At the r²SCANh level, C15 ZrZn2 in Fd-3m shows a magnetic moment per atom of 0.36 μ_B/atom. In the lab, it shows a saturation moment per atom of 0.0567 μB.